Computed values

argutite (GeO2), missing O atom (v_O), net spin moment: 0 μB for charge +2, 1 μB for charge +1
functional: DFT-HSE06
remark: one charge is never the lowest (negative U)
transition level above valence band (+2/+1): 2.77 eV
transition level below conduction band (+2/+1): 1.01 eV

rutile SnO2 [P42/mnm], Au on Sn's site, charge -1, spin 1, about D2h symmetry, nucleus: Sn with 6 O at 2.02 to 2.08 Å, 3.73 Å from the atom with the most spin, mean of 4 alike
functional: DFT-HSE06
remark: the ground state is unsure
net spin on the atom (in its Voronoi cell): 0.003 electrons
net s spin on the atom (in its PAW sphere): 0.002 electrons
net p spin on the atom (in its PAW sphere): 0.002 electrons
net d spin on the atom (in its PAW sphere): 0.002 electrons
net f spin on the atom (in its PAW sphere): 0.001 electrons